hexagonal-diamond germanium
functional: PET-MAD-S 1.6 (machine-learned potential)
lowest optical phonon frequency at Γ (imaginary shown as negative): 60.47 1/cm

Ti2HfC2N in P-3m1, no. 164
functional: PET-OMAD-S (machine-learned potential)
lowest optical phonon frequency at Γ (imaginary shown as negative): 160.2 1/cm